r2SCAN+rVV10 run on Cmcm AgCuS(010) on Pbam PbZrO3(100) finished: work of separation = 0.56 J/m2, minimum atom–atom distance between film and substrate = 1.86 angstrom, potential step due to the interface dipole = 0.66 eV
r2SCAN+rVV10 run on cubic C(111)/KAs(001) finished: minimum atom–atom distance between film and substrate = 2.01 angstrom
r2SCAN+rVV10 with HSE06 band edges run on Fm-3m Na2O(110) on Fd-3m La2Zr2O7(110) finished: E_v(film) - E_v(substrate) = 1.10 eV, E_c(film) - E_c(substrate) = -0.86 eV
r2SCAN+rVV10 run on P63/m Ca5P3O12F(11-20) on Pmn21 Ag3PSe4(010) finished: work of separation = 0.49 J/m2, minimum atom–atom distance between film and substrate = 2.37 angstrom, potential step due to the interface dipole = -0.98 eV